Computed values

Compound	Symmetry	Case	Method	Remark	Result
the reaction Si2H6* + F* → SiH3SiH2* + HF* on Mo(110) precovered with 10.7 F per nm²	-	1.12 nm² cell	harmonic transition-state theory on RPBE//rev-vdW-DF2	the layer rearranges into a higher form than its reference, and a lower one may exist; an adsorbed state may be short-lived; it may split as it lands; the layer has a lower arrangement that the search missed; a lower minimum lies just before the saddle	log10 of the forward rate constant in s⁻¹ (200 °C, per site at unit coverages) 1.7; log10 of the forward rate constant in s⁻¹ (300 °C, per site at unit coverages) 3.5; log10 of the forward rate constant in s⁻¹ (400 °C, per site at unit coverages) 4.8
an O vacancy with added 2 F near the interface of amorphous HfO2 on amorphous InGa3Zn2O8	-	1.0 Å into the amorphous HfO2 from interface 1	HSE06 hybrid DFT	one site in one model; shallow levels aren't counted	stable charge with the Fermi level at the VBM of amorphous InGa3Zn2O8 2 e; stable charge with the Fermi level at the CBM of amorphous InGa3Zn2O8 0.00 e
Co(EtCp)2 adsorbed on Al/Co-terminated CoAl(110) precovered with 1.9 CH3CH(CH2)CH3 per nm²	-	surface cell area 1.6 nm²	rev-vdW-DF2	the program warned about an electronic state	net Bader charge on the adsorbate -0.26 e; work function change on adsorption -0.69 eV; highest harmonic wavenumber of the adsorbate 3148 cm-1
3C-SiC	F-43m	Sr on C's site, charge +4, no free-carrier scattering, 1e20 defects/cm³	r2SCAN + T-matrix and Boltzmann transport	this method missed its lab check on dopants that give free carriers; the defect's scattering is probably a little low; rough, as an atom is too loosely held to be harmonic	mean phonon-defect scattering rate (2 THz) 3.1 ns⁻¹; mean phonon-defect scattering rate (3 THz) 4.8 ns⁻¹; mean phonon-defect scattering rate (4 THz) 12 ns⁻¹; mean phonon-defect scattering rate (6 THz) 50 ns⁻¹; mean phonon-defect scattering rate (8 THz) 190 ns⁻¹; mean phonon-defect scattering rate (12 THz) 200 ns⁻¹